At the r²SCAN+rVV10 level, Rb$_{4}$GeBr$_{6}$ (R-3c, no. 167) shows an E(VB) − E(VB−1) of 0.00 eV.